Calculated properties

## monoclinic CaGa<sub>2</sub>O<sub>4</sub>
r2SCAN results
second-order elastic constant C<sub>11</sub>: 116 GPa
second-order elastic constant C<sub>12</sub>: 50.3 GPa
second-order elastic constant C<sub>13</sub>: 58.3 GPa
second-order elastic constant C<sub>22</sub>: 146 GPa
second-order elastic constant C<sub>23</sub>: 56.1 GPa
second-order elastic constant C<sub>33</sub>: 179 GPa

## RuBi<sub>4</sub>Cl<sub>2</sub> (I4/m)
r2SCAN+rVV10 results
hole effective mass along the c axis: 1.1 m_e

## Sr<sub>8</sub>Rh<sub>5</sub> (Pm-3m)
r2SCAN results
average QTAIM charge of Sr: 1.17 e
average QTAIM charge of Rh: -1.88 e

## SrRh(PO<sub>4</sub>)<sub>2</sub> (C2/m)
r2SCAN results
K<sub>0</sub>: 79 GPa

## Ca<sub>2</sub>MgRhO<sub>6</sub> (C2/m)
r2SCAN results
largest sphere-integrated spin magnetisation: 1.21 μB

## C<sub>4</sub>H<sub>10</sub>CdN<sub>6</sub>OS<sub>2</sub> (P2/c)
r2SCAN+rVV10 results
K<sub>0</sub>: 18 GPa

## Ca<sub>3</sub>MgRh (C2/m)
r2SCAN results
remark: metallic, and in good metals electrons carry most of the heat
B/G ratio: 2.12
longitudinal speed of sound: 4.18 km s⁻¹
sound velocity v<sub>T</sub> (shear mode): 2.25 km s⁻¹
Debye-averaged speed of sound: 2.51 km s⁻¹
T<sub>Debye</sub>: 244 K
minimum lattice thermal conductivity: 0.51 W/mK

## K<sub>2</sub>CuFe(CN)<sub>6</sub> (C2/m)
r2SCAN results
ρ: 2.35 g/cm³

## Na<sub>2</sub>MgZn<sub>2</sub>Se<sub>4</sub> (C2/m)
r2SCAN results
absolute value of the nuclear quadrupole coupling constant of magnesium: 10.8 MHz
highest-frequency Mg NQR line: 3.24 MHz
electric field gradient V<sub>zz</sub> at Zn: -3.49 ×10²¹ V/m²
EFG asymmetry parameter η at the Zn site: 0.27
absolute value of the nuclear quadrupole coupling constant of zinc: 10.3 MHz
highest-frequency Zn NQR line: 3.04 MHz

## SrZn<sub>2</sub>GaSi (Imm2)
r2SCAN results
volume per atom: 19.5 Å3/atom

## ZrNb<sub>2</sub>Co (P2<sub>1</sub>/m)
r2SCAN results
ε<sub>2</sub> at 3 eV excluding the intraband (Drude) term: 20
ε<sub>2</sub> at 5 eV excluding the intraband (Drude) term: 11

## FeNi<sub>4</sub>Pt (Cmmm)
r2SCAN results
bare conduction-electron plasma energy E<sub>p</sub>: 5.98 eV
lowest of the three principal unscreened plasma energies: 5.83 eV
−ε<sub>1</sub>/ε<sub>2</sub> at 633 nm: 0.39
solar-weighted absorptance of an optically thick sample: 30 %
VLT (10 nm film): 16 %
hyperbolic bandwidth: 0.00 eV

## LaPdCuSb2 (P4/nmm)
r2SCAN results
absolute value of the nuclear quadrupole coupling constant of copper: 6.38 MHz
highest-frequency Cu NQR line: 3.19 MHz

## VIr<sub>7</sub> (Fm-3m)
r2SCAN results
Re(ε) at 633 nm: -16
imaginary part of the dielectric function at 633 nm: 43

## KAlH<sub>4</sub>P<sub>4</sub>O<sub>14</sub> (P-1)
r2SCAN+rVV10 results
K<sub>0</sub>: 44 GPa

## Nb<sub>2</sub>Co<sub>2</sub>AlSb (I-42d)
r2SCAN results
elastic shear modulus: 95.3 GPa
elastic modulus (E): 242 GPa
Poisson coefficient: 0.27
ρ: 7.59 g/cm³
bulk modulus: 173 GPa
elastic anisotropy (universal index): 0.09